Computed values

When an F atom (bonded to 3 Ru of the surface; one of 2 alike) of reacted NF3 (split into N (on Ru) and 3 × F (on Ru)) on pristine ruthenium (0001) substrate (coverage 0.99 per nm²) is calculated with r2SCAN+rVV10 (remark: other products may be lower), the length of the shortest bond from fluorine to surface ruthenium is 2.18 angstrom, the maximum bond length r_max(F–Ru_surf) is 2.30 angstrom and the Δz above the uppermost heavy atom of the adsorbate-free surface is 1.6 angstrom.